Relaxed structures from a DFT study of a single Co adatom at a close-packed step of Pd(100)

They can include metastable forms and reference structures, such as a clean host or a free molecule. Learned potentials proposed many of the starting structures, and made any amorphous part.

A clean slab (Pd80, net moment 30.8 μB), relaxed in r2SCAN+rVV10 with the first 40 atoms held:
80
Lattice="11.0037 0 0 1.3755 12.5311 0 0 0 23.6" pbc="T T F"
Pd 1.375 8.304 2
Pd 4.126 8.304 2
Pd 6.877 8.304 2
Pd 9.628 8.304 2
Pd 1.375 11.021 2.427
Pd 4.126 11.021 2.427
Pd 6.877 11.021 2.427
Pd 9.628 11.021 2.427
Pd 2.751 1.208 2.854
Pd 5.502 1.208 2.854
Pd 8.253 1.208 2.854
Pd 11.004 1.208 2.854
Pd 2.751 3.925 3.281
Pd 5.502 3.925 3.281
Pd 8.253 3.925 3.281
Pd 11.004 3.925 3.281
Pd 2.751 6.643 3.708
Pd 5.502 6.643 3.708
Pd 8.253 6.643 3.708
Pd 11.004 6.643 3.708
Pd 2.751 9.361 4.135
Pd 5.502 9.361 4.135
Pd 8.253 9.361 4.135
Pd 11.004 9.361 4.135
Pd 2.751 12.078 4.562
Pd 5.502 12.078 4.562
Pd 8.253 12.078 4.562
Pd 11.004 12.078 4.562
Pd 1.375 2.265 4.989
Pd 4.126 2.265 4.989
Pd 6.877 2.265 4.989
Pd 9.628 2.265 4.989
Pd 1.375 4.982 5.416
Pd 4.126 4.982 5.416
Pd 6.877 4.982 5.416
Pd 9.628 4.982 5.416
Pd 1.375 7.7 5.843
Pd 4.126 7.7 5.843
Pd 6.877 7.7 5.843
Pd 9.628 7.7 5.843
Pd 1.376 10.437 6.273
Pd 4.127 10.437 6.273
Pd 6.877 10.437 6.273
Pd 9.628 10.437 6.273
Pd 2.751 0.598 6.712
Pd 5.502 0.598 6.712
Pd 8.253 0.598 6.712
Pd 11.004 0.598 6.712
Pd 2.751 3.31 7.116
Pd 5.502 3.31 7.116
Pd 8.253 3.31 7.116
Pd 11.004 3.31 7.116
Pd 2.751 6.022 7.529
Pd 5.502 6.022 7.529
Pd 8.253 6.022 7.529
Pd 11.004 6.022 7.529
Pd 2.751 8.757 7.924
Pd 5.502 8.757 7.924
Pd 8.253 8.757 7.924
Pd 11.004 8.757 7.924
Pd 2.751 11.539 8.475
Pd 5.502 11.539 8.475
Pd 8.253 11.539 8.475
Pd 11.004 11.539 8.475
Pd 1.376 1.684 8.833
Pd 4.127 1.684 8.833
Pd 6.878 1.684 8.833
Pd 9.629 1.684 8.833
Pd 1.376 4.378 9.236
Pd 4.127 4.378 9.236
Pd 6.878 4.378 9.236
Pd 9.629 4.378 9.236
Pd 1.376 7.074 9.631
Pd 4.127 7.074 9.631
Pd 6.878 7.074 9.631
Pd 9.629 7.074 9.631
Pd 1.376 9.755 9.991
Pd 4.127 9.755 9.991
Pd 6.878 9.755 9.991
Pd 9.629 9.755 9.991

A clean slab (Pd80), relaxed in PBEsol with the first 40 atoms held:
80
Lattice="10.9612 0 0 1.3701 12.4827 0 0 0 23.5089" pbc="T T F"
Pd 1.37 8.272 1.992
Pd 4.111 8.272 1.992
Pd 6.851 8.272 1.992
Pd 9.591 8.272 1.992
Pd 1.37 10.979 2.418
Pd 4.111 10.979 2.418
Pd 6.851 10.979 2.418
Pd 9.591 10.979 2.418
Pd 2.74 1.203 2.843
Pd 5.481 1.203 2.843
Pd 8.221 1.203 2.843
Pd 10.961 1.203 2.843
Pd 2.74 3.91 3.268
Pd 5.481 3.91 3.268
Pd 8.221 3.91 3.268
Pd 10.961 3.91 3.268
Pd 2.74 6.617 3.694
Pd 5.481 6.617 3.694
Pd 8.221 6.617 3.694
Pd 10.961 6.617 3.694
Pd 2.74 9.325 4.119
Pd 5.481 9.325 4.119
Pd 8.221 9.325 4.119
Pd 10.961 9.325 4.119
Pd 2.74 12.031 4.545
Pd 5.481 12.031 4.545
Pd 8.221 12.031 4.545
Pd 10.961 12.031 4.545
Pd 1.37 2.256 4.97
Pd 4.111 2.256 4.97
Pd 6.851 2.256 4.97
Pd 9.591 2.256 4.97
Pd 1.37 4.963 5.395
Pd 4.11 4.963 5.395
Pd 6.851 4.963 5.395
Pd 9.591 4.963 5.395
Pd 1.37 7.67 5.821
Pd 4.111 7.67 5.821
Pd 6.851 7.67 5.821
Pd 9.591 7.67 5.821
Pd 1.371 10.407 6.25
Pd 4.111 10.407 6.25
Pd 6.851 10.407 6.25
Pd 9.591 10.407 6.25
Pd 2.74 0.605 6.688
Pd 5.48 0.605 6.688
Pd 8.221 0.605 6.688
Pd 10.961 0.605 6.688
Pd 2.741 3.306 7.086
Pd 5.481 3.306 7.086
Pd 8.222 3.306 7.086
Pd 10.962 3.306 7.086
Pd 2.74 6.012 7.496
Pd 5.481 6.012 7.496
Pd 8.221 6.012 7.496
Pd 10.961 6.012 7.496
Pd 2.741 8.739 7.881
Pd 5.481 8.739 7.881
Pd 8.222 8.739 7.881
Pd 10.962 8.739 7.881
Pd 2.74 11.512 8.437
Pd 5.481 11.512 8.437
Pd 8.221 11.512 8.437
Pd 10.961 11.512 8.437
Pd 1.37 1.696 8.791
Pd 4.111 1.696 8.791
Pd 6.851 1.696 8.791
Pd 9.591 1.696 8.791
Pd 1.37 4.38 9.178
Pd 4.11 4.38 9.178
Pd 6.851 4.38 9.178
Pd 9.591 4.38 9.178
Pd 1.37 7.076 9.571
Pd 4.111 7.076 9.571
Pd 6.851 7.076 9.571
Pd 9.591 7.076 9.571
Pd 1.37 9.734 9.937
Pd 4.111 9.734 9.937
Pd 6.851 9.734 9.937
Pd 9.591 9.734 9.937

A clean slab (Pd80, net moment 20 μB), relaxed in RPBE with the first 40 atoms held:
80
Lattice="11.2575 0 0 1.4072 12.82 0 0 0 24.1442" pbc="T T F"
Pd 1.407 8.495 2.046
Pd 4.221 8.495 2.046
Pd 7.036 8.495 2.046
Pd 9.85 8.495 2.046
Pd 1.407 11.275 2.483
Pd 4.221 11.275 2.483
Pd 7.036 11.275 2.483
Pd 9.85 11.275 2.483
Pd 2.814 1.236 2.92
Pd 5.629 1.236 2.92
Pd 8.443 1.236 2.92
Pd 11.257 1.236 2.92
Pd 2.814 4.016 3.357
Pd 5.629 4.016 3.357
Pd 8.443 4.016 3.357
Pd 11.257 4.016 3.357
Pd 2.814 6.796 3.794
Pd 5.629 6.796 3.794
Pd 8.443 6.796 3.794
Pd 11.257 6.796 3.794
Pd 2.814 9.576 4.231
Pd 5.629 9.576 4.231
Pd 8.443 9.576 4.231
Pd 11.257 9.576 4.231
Pd 2.814 12.357 4.667
Pd 5.629 12.357 4.667
Pd 8.443 12.357 4.667
Pd 11.257 12.357 4.667
Pd 1.407 2.317 5.104
Pd 4.221 2.317 5.104
Pd 7.036 2.317 5.104
Pd 9.85 2.317 5.104
Pd 1.407 5.097 5.541
Pd 4.221 5.097 5.541
Pd 7.036 5.097 5.541
Pd 9.85 5.097 5.541
Pd 1.407 7.877 5.978
Pd 4.221 7.877 5.978
Pd 7.036 7.877 5.978
Pd 9.85 7.877 5.978
Pd 1.407 10.679 6.414
Pd 4.222 10.679 6.414
Pd 7.036 10.679 6.414
Pd 9.851 10.679 6.414
Pd 2.814 0.615 6.864
Pd 5.629 0.615 6.864
Pd 8.443 0.615 6.864
Pd 11.258 0.615 6.864
Pd 2.815 3.392 7.276
Pd 5.629 3.392 7.276
Pd 8.444 3.392 7.276
Pd 11.258 3.392 7.276
Pd 2.814 6.17 7.699
Pd 5.629 6.17 7.699
Pd 8.443 6.17 7.699
Pd 11.257 6.17 7.699
Pd 2.815 8.968 8.102
Pd 5.629 8.968 8.102
Pd 8.443 8.968 8.102
Pd 11.258 8.968 8.102
Pd 2.814 11.807 8.657
Pd 5.629 11.807 8.657
Pd 8.443 11.807 8.657
Pd 11.258 11.807 8.657
Pd 1.408 1.731 9.024
Pd 4.222 1.731 9.024
Pd 7.036 1.731 9.024
Pd 9.851 1.731 9.024
Pd 1.407 4.492 9.433
Pd 4.222 4.492 9.433
Pd 7.036 4.492 9.433
Pd 9.85 4.492 9.433
Pd 1.407 7.256 9.841
Pd 4.222 7.256 9.841
Pd 7.036 7.256 9.841
Pd 9.85 7.256 9.841
Pd 1.407 9.991 10.221
Pd 4.222 9.991 10.221
Pd 7.036 9.991 10.221
Pd 9.851 9.991 10.221
